| Compound | Symmetry | Case | Theory | Result |
|---|---|---|---|---|
| Cd2ZnCl6 | - | sheet | WC | calculated minimum direct energy gap 4.273 eV |
| BaPbZr2O6 | I4mm | - | LDA+U | electron effective mass m* 0.56 m_0 |